HgCd4MgSe3S3 in Cm by LDA (remark: doubtful: it includes the strain energy of another functional's geometry) → energy of mixing ΔE_mix (reference states: MgCd4HgSe6 and MgCd4HgS6, both in space group Cm) 8.028 meV per atom